{"formula": "MoO3", "sg": "P213", "case": "(100) surface, on: anion", "xc": "DFT-r2SCAN", "adsorption energy of atomic hydrogen on a surface anion [eV]": -0.57}
{"formula": "rhombohedral Al33Co14Ti12", "sg": "R3m", "xc": "DFT-r2SCAN", "K0 [GPa]": 144}
{"formula": "rhombohedral AgPt3", "sg": "R-3m", "xc": "DFT-r2SCAN", "K0 [GPa]": 217}
{"formula": "CaNi4B4", "sg": "P42/n", "case": "interstitial H", "xc": "DFT-r2SCAN", "binding energy of a single interstitial H atom [eV]": -0.42, "relaxation volume of one H interstitial [Å3]": 2.8, "change in total magnetization of the cell upon insertion of one H atom [μ_B]": 0.00}
{"formula": "Li3AcAs2", "sg": "P-3m1", "xc": "DFT-r2SCAN", "modulus of elasticity in shear [GPa]": 39, "Young's modulus [GPa]": 93}
{"formula": "TaW2Pd", "sg": "P4/mmm", "xc": "DFT-r2SCAN", "average volume per atom [A^3/atom]": 16.1}
{"formula": "orthorhombic PdYSb", "sg": "Pnma", "xc": "r2SCAN+rVV10", "K0 [GPa]": 103}
{"formula": "corundum-type Ti2O3", "sg": "R-3c", "case": "(01-12) surface plane", "xc": "DFT-r2SCAN", "ΔE_ads of undissociated CH4 at the r²SCAN level [eV]": -0.21}